First-principles data

HSE06 run on SiGe in P-3m1 finished: min. optical phonon freq. at Γ (imag. as negative) = 67.11 cm-1
MACE-MPA-0 (machine-learned potential) run on intermetallic MnNi5Cu2 in I4/mmm finished: min. optical phonon freq. at Γ (imag. as negative) = 135.9 cm-1
PBEsol run on iron nickel boride FeNi7B4 in Cmm2 finished: min. optical phonon freq. at Γ (imag. as negative) = 128.8 cm-1
r²SCAN run on LiAg2NbSe4 in P-42m finished: min. optical phonon freq. at Γ (imag. as negative) = 46.99 cm-1
HSE06 run on barium tantalum oxide Ba2TaO4 in I4/mmm finished: min. optical phonon freq. at Γ (imag. as negative) = 93.12 cm-1
MACE-MPA-0 (machine-learned potential) run on Sr3Mg2P4 in C2/m finished: min. optical phonon freq. at Γ (imag. as negative) = 72.28 cm-1
HSE06 run on intermetallic Cr3Zn in Cmmm finished: min. optical phonon freq. at Γ (imag. as negative) = 84.58 cm-1
PET-OMat-S (machine-learned potential) run on iron cobalt manganese boride Fe4CoMn3B4 in Amm2 finished: min. optical phonon freq. at Γ (imag. as negative) = 163.0 cm-1
rVV10 run on CBr3F3Si in C2/m finished: min. optical phonon freq. at Γ (imag. as negative) = 14.49 cm-1
AM05 run on HfZrTiSiS8 in I-4 finished: min. optical phonon freq. at Γ (imag. as negative) = 57.91 cm-1
PET-MAD-S 1.6 (machine-learned potential) run on CsMgAlP2 in C2/m finished: min. optical phonon freq. at Γ (imag. as negative) = 40.38 cm-1
r²SCAN run on Na2FeC5N6H4O3 in Pnnm finished: min. optical phonon freq. at Γ (imag. as negative) = 15.27 cm-1
rVV10 run on C6H14N4O4Te2 in P-1 finished: min. optical phonon freq. at Γ (imag. as negative) = 41.73 cm-1
MACE-MPA-0 (machine-learned potential) run on Cd8SeTe7 in R3m finished: min. optical phonon freq. at Γ (imag. as negative) = 13.83 cm-1
PET-OMat-S (machine-learned potential) run on scandium cobalt tin germanide Sc3CoSn3Ge2 in P-62m finished: min. optical phonon freq. at Γ (imag. as negative) = 28.35 cm-1
r²SCAN run on Cd2SeTe in P-4m2, +3% [100] uniaxial strain finished: min. optical phonon freq. at Γ (imag. as negative) = 38.59 cm-1